Formula & Symmetry & Case & Functional & Remark & Result \\
\hline
clean (110) surface of molybdenum & - & surface Mo atom (bonded to 10 Mo, and to B of the adsorbate; level with the adsorbate-free surface's top heavy atom) beside the adsorbed product of the step BCl3 → BCl2* + Cl*, adsorbed at an areal density of 0.89/nm² & r2SCAN ΔSCF on r2SCAN+rVV10 geometries & its lab check passed, but had no case like this; the product may have lower forms & BE(Mo 3d5/2) relative to the Fermi edge with single-line experimental calibration 227.53 eV; Mo 3d5/2 core-level shift with respect to the substrate line -0.36 eV; Mo 3d5/2 core-level shift excluding final-state screening, relative to the same line of the substrate -0.31 eV; final-state component of the Mo 3d5/2 CLS (referenced to the substrate line) -0.05 eV \\
zinc-blende BP & F4̄3m, #216 & F at an interstitial site (Fᵢ), under the most favourable growth conditions for the dopant, Δμ_F = -3.68 eV relative to the elemental phase & r2SCAN with HSE06 band edges & a lower state may be missing; not checked against measurements & E_f(q = +1, E_F = E_VBM) 4.22 eV; E_f(q = 0, E_F = E_VBM) 5.35 eV; E_f(q = -1, E_F = E_VBM) 7.05 eV; E_form (E_F at midgap) 5.20 eV \\
hydroxylated m-ZrO₂(1̄11) with 4.5 bridging OH/nm² & - & reaction O-H* + MoO2Cl2 → O-MoO2Cl* + HCl at a full inhibitor layer of butanal (bound by butanal + H* → C4H9O*; 3.0 per nm²), less one molecule per cell,, 1.33 nm² supercell, gas pressure 10 Pa & transition-state theory on r2SCAN+rVV10 & not checked against measurements; from a constrained structure, not a true saddle; the products lie above the transition state; with estimated vibrations & Arrhenius activation energy for reaction from the adsorbed state (400 °C) 0.86 eV; base-10 logarithm of the Arrhenius A factor for reaction from the adsorbed precursor state in s⁻¹ at 400 °C 13.2; common logarithm of the forward reaction rate coefficient (per second, from the adsorbed state) at 400 °C 6.8; log10 of the reaction probability per surface collision at 400 °C 0.0 \\
gas-phase reaction ScCl3(py) → ScCl3 + pyridine & - & py: pyridine & PBE0-D3(BJ) & not checked against measurements & DH_298 (bond dissociation enthalpy) 165.3 kJ mol⁻¹; ΔS of reaction at T = 298 K and p = 1 bar 141 J/(mol K) \\
Si-O bond breaking by HF(aq) plus H₃O⁺(aq) in SiO₂ modeled as a Si(OSiH₃)(OH)F-OSiH₃ cluster & - & 3 additional explicit water molecules, 1 M preassociated etchant, associative pathway & PBE0-D3(BJ)/SMD//B3LYP-D4 & this method missed its lab check & overall free-energy barrier ΔG‡ (25 °C, largest climb from the reactants or any earlier minimum) 59.9 kJ mol⁻¹; log₁₀(k_TST/s⁻¹) per bond (25 °C, [preassociated etchant] = 1 M) 2.3 \\
acid dissociation equilibrium C₇H₆O₂ ⇌ H⁺ + C₇H₅O₂⁻ in aqueous solution & - & ligand, in any protonation state: benzoate & LC-ωPBE-D3(BJ)/SMD//B3LYP-D4 with no outer waters and a literature proton hydration energy & the same calculation in ωB97M-V/SMD missed its lab check; the method's mean absolute error on like measurements is 3.8 log units & pKa (25 °C) 7.8 \\
O1 Zn1 & - & missing Zn atom (VZn), most favourable atomic arrangement for each defect charge & HSEsol & not checked against measurements & E(2-/-) - E_VBM 1.03 eV; pressure dependence of the (-1/-2) level above E_V, d(E_T − E_V)/dP -2 meV/GPa; pressure coefficient of the depth of the (-1/-2) charge transition level below the conduction band edge 17 meV/GPa \\
CF₂ adsorbed on the α-cristobalite SiO₂ (101) surface (4.9 single silanols nm⁻²) & - & coverage 0.61 per nm², reacted: CHOF2 (with OH from the surface, on Si) & rev-vdW-DF2//r2SCAN+rVV10 & the same calculation in r2SCAN+rVV10 missed its lab check; other products may be lower & reactive chemisorption energy, gas-phase reference (negative = exothermic) -1.56 eV \\
sublimation Ta2(NEt2)4Cl6(s) → Ta2(NEt2)4Cl6(g) & - & molecular solid, space group: P1̄, formula units per primitive cell: 2 & r2SCAN-D4//rev-vdW-DF2 & the same calculation in rev-vdW-DF2 missed its lab check on differences between like compounds & sublimation energy excluding zero-point and thermal contributions 154.5 kJ mol⁻¹; ΔH_subl at 298 K (est., static energy less 2RT) 149.6 kJ mol⁻¹; DFT-D4 dispersion term in the electronic sublimation energy 98.7 kJ mol⁻¹ \\
one Nb atom on free-standing monolayer 1H-WS2 with one S vacancy in the upper face & - & at the transition state for passing through & r2SCAN+rVV10 & - & distortion energy of the sheet 8.12 eV \\
reaction Ti(CH3CH(CH3)O)4* → Ti(CH3CH(CH3)O)3* + CH3CH(CH3)O* on Al-terminated γ-TiAl(110) & - & - & harmonic transition-state theory on RPBE//rev-vdW-DF2 & - & log10 k_fwd (s⁻¹) at 200 °C 6.7; log10 k_fwd (s⁻¹) at 300 °C 8.0; log10 k_fwd (s⁻¹) at 400 °C 8.8; log10 of the reverse rate constant in s⁻¹ at 300 °C, per site at unit coverages 1.4; log10 of the reactive sticking coefficient at 300 °C -11.2 \\
coherently strained Ag on Ti(0001) & - & - & r2SCAN+rVV10 & this method missed its lab check on wetting; the slab's magnetism may be an artefact & energy per atom to add ML 1, referenced to strain-free bulk metal (negative if wetting) -0.36 eV; film growth energy per atom for monolayer 2, referenced to the relaxed bulk metal -0.03 eV; film growth energy per atom for monolayer 3, referenced to the relaxed bulk metal 0.06 eV; energy per unit area to cover the bare substrate with one monolayer taken from the bulk metal -0.79 J m⁻²; −E_ads per atom for the first monolayer, relative to free atoms (positive = bound) 3.54 eV; E_buried − E_overlayer per film atom, for the first monolayer under the top substrate layer 0.86 eV \\
t-HfO₂:Ca (P42/nmc) with 6.25% Ca on the cation sublattice and 3.12% charge-compensating V_O on the O sublattice & - & on a (111) polar-phase template at -2% epitaxial strain, in its own energetically favored orientation, one Hf₃₀Ca₂O₆₂ quasirandom configuration & r2SCAN & the same calculation in r2SCAN+rVV10 missed its lab check; the tetragonal cell is distorted, and is tetragonal only on average & mean static relative permittivity at constant strain 23.0; clamped static out-of-plane κ for a fourfold axis about 55° to the film normal 25.5; smallest eigenvalue of the static ε_r tensor at zero strain change 20.7; intermediate principal low-frequency dielectric constant at constant strain, ionic plus electronic 22.6; largest principal static ε_r at constant strain 25.7 \\
tetragonal (P42/nmc) Hf0.5Zr0.5O2 with Ca on 6.25% of the cation sites and compensating vacancies on 3.12% of the O sites & - & stress-free, one quasi-random Hf15Zr15Ca2O62 cell & r2SCAN+rVV10 & the tetragonal cell is distorted, and is tetragonal only on average & volume per cation site 33.52 Å3 \\
pair of neutral Fe and Co atoms in vacuum & - & lowest-energy electronic solution found, classical scattering integral over the repulsive part of the pair potential, Fe impact on Co at rest, energy as E_lab & scalar-relativistic r2SCAN & not checked against measurements & elastic stopping cross section at 195 eV 288 eV Å²; elastic stopping cross section at 584 eV 548 eV Å²; elastic stopping cross section at 1948 eV 1000 eV Å²; elastic stopping cross section at 5843 eV 1610 eV Å² \\
an extra K atom in organosilicate glass (SiCOH) with two methyl groups to three Si & - & charge +1, mean over cells & HSE06 on r2SCAN geometries & not checked against measurements; the glass is a bond-switching model & E_m for migration 10 Å away from the lowest-energy site 0.86 eV \\